{"compound": "Ti(CH3CH(CH2)CH3)I3 adsorbed on Al-terminated Al3Ti(110)", "method": "r2SCAN+rVV10//rev-vdW-DF2", "remark": "the same calculation in rev-vdW-DF2 missed its lab check; may include the slab's own magnetism", "formation energy (against Ti(s), CH4(g), HI(g) and H2(g)) [eV]": -3.25}
{"compound": "the reaction cyclo[C(CH2CH3)CH2CH2CH2CH2CH2]* → cyclo[C(CH2CH3)CH2CH2CH2CH2CH]* + H* on Mo(111)", "method": "rev-vdW-DF2", "C-H distance in the transition state (breaking bond) [Å]": 1.48, "magnitude of the transition state's imaginary frequency (rigid slab) [cm-1]": 863, "net Bader charge on the adsorbate in the transition state [e]": -0.66, "zero-point correction to the forward barrier [eV]": -0.13}
{"compound": "Ir", "space_group": "No. 225", "system": "diffusion of interstitial fluorine", "method": "r2SCAN+rVV10 on rescaled r2SCAN geometries", "remark": "not checked against measurements", "migration barrier for diffusion in three dimensions (without zero-point energy) [eV]": 1.57, "migration barrier for diffusion in three dimensions (with zero-point energy from r2SCAN) [eV]": 1.54}
{"compound": "orthorhombic antipolar polymorph of HfO2 with Pbca symmetry", "system": "polar-phase (101) in-plane lattice, ε_∥ = -1%, this phase in its lowest-energy epitaxial orientation", "method": "r2SCAN+rVV10", "volume per cation site [Å³]": 32.61, "mean in-plane stress (positive if tensile) [GPa]": -3.0}
{"compound": "interstitial H at the coincidence interface of Al3Sc(111) with Ti-terminated TiN(111)", "system": "one solute atom per 0.87 nm², matched at 1:4 surface cells, rotated by 0°, TiN strained by -3.4% and -3.4%", "method": "RPBE", "remark": "the same calculation in r2SCAN missed its lab check; an idealized interface, with no sites tried inside the TiN; the conductor would break within itself first", "Rice-Wang change in the work of separation per solute atom (negative if embrittling) (solute on the Al3Sc fracture surface) [eV]": 0.15}
{"compound": "dissociation of gaseous BH(NH2) into BH and NH2", "method": "CCSD(T)//ωB97X-D3(BJ)", "remark": "not checked against measurements", "bond dissociation energy at 0 K [eV]": 4.89}
{"compound": "amorphous form of InGaZnO4", "system": "O atom (bonded to 3 In and 1 Zn; 3.52 Å from the defect) at an O vacancy (charge +2; the missing O was bonded to 1 In and 2 Ga; nearest metals Ga at 1.9 Å, Ga at 2.2 Å, In at 2.3 Å, Zn at 2.8 Å and Zn at 2.9 Å)", "method": "r2SCAN", "remark": "not checked against measurements; a learned potential made the glass; without the cell's charged background, about 0.2 eV higher per unit of positive charge; with the core hole its sign may differ", "initial-state O 1s binding-energy shift (relative to its element's mean in the defect-free film) [eV]": -0.06, "initial-state O 1s binding-energy shift (relative to the same atom without the defect) [eV]": 0.21}
{"compound": "Si2CN4", "space_group": "No. 41", "system": "point defect Ge_C, μ_i = μ_i(pure element) for every species", "method": "r2SCAN with HSE06 band edges", "remark": "not converged with the cell's size; not checked against measurements", "formation energy with Fermi level in mid gap [eV]": 3.18, "most stable charge with Fermi level in mid gap [e]": -1}